Crystal & Space group & System & Method & Result \\
\hline
Al3 Hf1 Pd4 & R3̄m, No. 166 & Nb on the Hf site (Nb_Hf), 1 out of 4 & r²SCAN & lattice constant a 4.399 Å; lattice constant c 21.79 Å; mean distance from the doped site to its 14 nearest neighbours 2.899 Å; change in volume per atom -0.486 % \\
SrMgZnGa2 & I-4m2 & - & MACE-MPA-0 (machine-learned potential) & energy of formation -0.35 eV/atom \\
ordered ReS₁.₅Se₀.₅ & P1̄, No. 2 & 2D slab, 2L & r2SCAN+D3(BJ) & mean electron mass 0.65 m_e \\
ordered inverse spinel Zn₂TiO₄ & - & Cd on the Zn site (Cd_Zn) (4-fold site), 1 out of 8 & r²SCAN & lattice constant a 6.052 Å; lattice constant c 8.461 Å; mean distance from the doped site to its 4 nearest neighbours 2.128 Å; change in volume per atom 2.739 % \\
Sr2Ca2Bi2S & I4/mmm & (100) surface, 12.9 Å film & HSE12 & ionization energy 3.35 eV \\
Ir1 Pt1 & I4₁/amd, No. 141 & (001)-oriented surface, d_slab = 15.5 Å & r²SCAN & mean distance to the nearest neighbour 2.708 Å; distance between the film's outermost nuclei 13.63 Å; shortest distance between two atoms 2.642 Å \\
F5 K1 Na1 Nb1 O1 & P4/nmm, No. 129 & (100)-oriented surface, d_slab = 11.9 Å & HLE16 & ionization energy 10.08 eV \\
Al1 B1 N2 & Pc, No. 7 & (010)-oriented surface, d_slab = 5.6 Å & HSE06 & surface energy 2.35 J/m2 \\